| Crystal | System | Theory | Remark | Result |
|---|---|---|---|---|
| clean TiN(100) | reaction HfCl4 → HfCl3* + Cl* at a full inhibitor layer of acetylacetone (enol) (bound by Hacac → C5H7O2* + ½ H2; 3.4 per nm²), less one molecule per cell,, in-plane cell area 1.78 nm², pressure of the gas 10 Pa | transition-state theory on r2SCAN+rVV10 | not checked against measurements; from a constrained structure, not a true saddle; the rate leaves out the wait in a deeper state, so may be far too fast; the top may be a constrained point on the way into the layer; with estimated vibrations | log10(k_rev/s⁻¹) at 250 °C -5.6; log10 of the reactive sticking probability at 250 °C 0.0 |
| bare Ru(0001) slab | reaction Ru(chd)(CO)3 → Ru(chd)(CO)2* + CO* (Ru(chd)(CO)3 = tricarbonyl(1,3-cyclohexadiene)ruthenium) at a full inhibitor layer of aniline (bound by aniline → C6H6N* + ½ H2; 1.9 per nm²), in-plane cell area 1.57 nm², pressure of the gas 10 Pa | transition-state theory on r2SCAN+rVV10 | not checked against measurements; from a constrained structure, not a true saddle; with estimated vibrations | log10(k_rev/s⁻¹) at 250 °C 7.2; log10 of the reactive sticking probability at 250 °C 0.0 |
| NH2/NH-terminated amorphous Si3N4 (4.3 NH2/nm², 4.3 NH/nm²) | reaction N-H* + MoCl5 → N-MoCl4* + HCl at a full inhibitor layer of 2,2,6,6-tetramethyl-3,5-heptanedione (enol) (bound by Hthd + NH2* → C11H19O2* + NH3; 1.7 per nm²), less one molecule per cell,, in-plane cell area 1.16 nm², pressure of the gas 10 Pa | transition-state theory on rev-vdW-DF2//r2SCAN+rVV10 | not checked against measurements; an unconfirmed saddle; its edge-sharing tetrahedra may be unusually reactive; one patch of a glass that a learned potential made; the reference layer relaxed to a lower form; the slab has a lower form; with estimated vibrations | log10(k_rev/s⁻¹) at 400 °C 10.3; log10 of the reactive sticking probability at 400 °C -0.8 |
| a-Al2O3 with a surface OH coverage of 7.2 per nm² | reaction [C6H5N]H* + Mo(NtBu)2(NMe2)2 → [C6H5N]Mo(NtBu)2(NMe2)* + HNMe2 (Mo(NtBu)2(NMe2)2 = bis(tert-butylimido)bis(dimethylamido)molybdenum) at a full inhibitor layer of aniline (bound by aniline + OH* → C6H6N* + H2O; 4.5 per nm²), less one molecule per cell,, in-plane cell area 1.11 nm², pressure of the gas 10 Pa | transition-state theory on HSE06-D3(BJ)//r2SCAN+rVV10 | not checked against measurements; one patch of a glass that a learned potential made; the slab has a lower form; with estimated vibrations | log10(k_rev/s⁻¹) at 250 °C 9.7; log10 of the reactive sticking probability at 250 °C -28.6 |